Co$_{7}$Pd$_{2}$Ni$_{5}$ (space group P3m1, trigonal), substitutional Au impurity at the Pd site ($\mathrm{Au_{Pd}}$) (next to 6 Ni and 6 Pd), Au doping level: 16.7%
functional: SOGGA
density of states within about 0.4 eV of the Fermi level: 1.236 states/eV per atom
spin polarisation near the Fermi level: -64.40 %
net spin moment of the cell: 45.66 μB
largest spin moment on one atom: 1.764 μB